DFT results

Task: estimate the DFT (r2SCAN) result for Mn₂AgSe₄ (P2/m).
Answer: electric field gradient (EFG) V_zz at silver nuclei 1.92 ×10²¹ V/m² and EFG asymmetry (Ag) 0.99

Q: What does DFT (r2SCAN) give for ZnBi₂O₄ (P4₂/mbc)?
A: The volume per atom is 16 Å³/atom.

Q: What does DFT (r2SCAN) give for MoTa₄As₄ (I4/m)?
A: The volume-normalized absorption cross section of a small nanosphere in water (400–700 nm) is 13 μm²/μm³ and the volume-normalized absorption cross section of a small nanosphere in water (700–1350 nm) is 4.7 μm²/μm³.

Q: What does hybrid DFT (HSE06) give for K₄HCl₂F (P2/m)?
A: The calculated band gap is 5.4 eV.

Q: What does DFT (r2SCAN) give for Sn₂ZnIr₂ (Immm)?
A: The 5d-projected electron count per Ir site in the occupied bands is 8.3, the iridium 5d band centre (filled states only, Fermi level at zero) is -3.14 eV, the 3d-projected electron count per Zn site in the occupied bands is 10, the zinc 3d band centre (filled states only, Fermi level at zero) is -7.72 eV, the 5s-projected electron count per Sn site in the occupied bands is 1.5 and the tin 5s band centre (filled states only, Fermi level at zero) is -8.23 eV.

Task: estimate the r2SCAN+rVV10 result for La₃N₂Cl₃ (Cmcm).
Answer: mean net atomic charge of La from Bader analysis 1.90 e, mean net atomic charge of N from Bader analysis -1.66 e and mean net atomic charge of Cl from Bader analysis -0.79 e

Task: estimate the r2SCAN+SOC result for FeMnSi (Pnma).
Answer: magnetocrystalline anisotropy K 0.76 MJ/m³, magnetocrystalline energy 0.087 meV per magnetic atom, anisotropy field B_a 1.2 T, magnetic hardness parameter √(K/(μ₀M_s²)) 0.61, theoretical maximum energy product 508 kJ/m³ and spin magnetization μ₀M 1.60 T

Q: What does DFT (r2SCAN) give for Cd₂CuTl₃F₉ (C2/m)?
A: The on-site magnetic moment m_Cu is 0.78 Bohr magnetons.